Computed values

[DFT (PBE)] Bi2O2Te in I4/mmm, fixed Bi2O2Se cell: shear modulus (Hill average) = 47.06 GPa, Young's modulus (Hill average) = 122.4 GPa, elastic constant C11 = 170.4 GPa, elastic constant C12 = 99.18 GPa, elastic constant C13 = 69.49 GPa, elastic constant C33 = 126.7 GPa
[DFT (PBEsol)] LiBrF6 in R-3: shear modulus (Hill average) = 4.08 GPa, Young's modulus (Hill average) = 10.37 GPa, elastic constant C11 = 6.31 GPa, elastic constant C12 = 2.61 GPa, elastic constant C13 = 4.17 GPa
[MACE-MPA-0 (machine-learned potential)] LaB6 in Pm-3m: shear modulus (Hill average) = 104.3 GPa, Young's modulus (Hill average) = 267.0 GPa, elastic constant C11 = 417.9 GPa, elastic constant C12 = 94.20 GPa, elastic constant C44 = 77.15 GPa, Poisson's ratio (Hill average) = 0.280 [experiment: Young's modulus 478.56 GPa (293 K), C11 474 GPa (single crystal, 200 K, ultrasonic), C12 18 GPa (single crystal, 200 K, ultrasonic), C44 90.1 GPa (single crystal, 300 K, sound velocity), Poisson's ratio 0.2]
[MACE-MPA-0 (machine-learned potential)] Nb2TaRe in P2/m: shear modulus (Hill average) = 78.58 GPa, Young's modulus (Hill average) = 213.7 GPa, Poisson's ratio (Hill average) = 0.360, longitudinal speed of sound in a polycrystal = 5.186 km/s, transverse speed of sound in a polycrystal = 2.427 km/s, elastic Debye temperature = 315.1 K
[SevenNet-l3i5 (machine-learned potential)] Sc5InN6 in C2/m: shear modulus (Hill average) = 117.6 GPa, Young's modulus (Hill average) = 292.3 GPa
[PET-MAD-S 1.6 (machine-learned potential)] SrCdF4 in P4/nmm: shear modulus (Hill average) = 25.71 GPa, Young's modulus (Hill average) = 70.43 GPa, elastic constant C11 = 125.5 GPa, elastic constant C12 = 81.70 GPa, elastic constant C13 = 60.82 GPa, elastic constant C33 = 152.3 GPa
[PET-OMat-S (machine-learned potential)] ordered HfPtS3.5Se0.5 in Cm: shear modulus (Hill average) = 22.53 GPa, Young's modulus (Hill average) = 57.38 GPa
[PET-MAD-S 1.6 (machine-learned potential)] ordered AlAs0.5Sb0.5 in R3m: shear modulus (Hill average) = 32.96 GPa, Young's modulus (Hill average) = 83.14 GPa, elastic constant C11 = 105.4 GPa, elastic constant C12 = 36.33 GPa, elastic constant C13 = 29.87 GPa, elastic constant C33 = 119.9 GPa
[PET-OMat-S (machine-learned potential)] ordered Nb0.25Ta0.75Si in Pmmm: shear modulus (Hill average) = 60.78 GPa, Young's modulus (Hill average) = 162.5 GPa, Poisson's ratio (Hill average) = 0.337, longitudinal speed of sound in a polycrystal = 5.050 km/s, transverse speed of sound in a polycrystal = 2.505 km/s, elastic Debye temperature = 332.0 K
[SevenNet-l3i5 (machine-learned potential)] Hf2Ta3NbN6 in P-6m2: shear modulus (Hill average) = 139.3 GPa, Young's modulus (Hill average) = 361.1 GPa, elastic constant C11 = 478.2 GPa, elastic constant C12 = 192.1 GPa, elastic constant C13 = 201.6 GPa, elastic constant C33 = 508.6 GPa
[MACE-MPA-0 (machine-learned potential)] Ga2InC2 in I4/mmm: shear modulus (Hill average) = 38.08 GPa, Young's modulus (Hill average) = 102.9 GPa, elastic constant C11 = 220.4 GPa, elastic constant C12 = 83.20 GPa, elastic constant C13 = 75.96 GPa, elastic constant C33 = 148.0 GPa
[PET-OMat-S+D3(BJ) (machine-learned potential)] half-Heusler HfPtGe: shear modulus (Hill average) = 59.72 GPa, Young's modulus (Hill average) = 160.4 GPa, elastic constant C11 = 227.2 GPa, elastic constant C12 = 141.4 GPa, elastic constant C44 = 74.58 GPa, Poisson's ratio (Hill average) = 0.343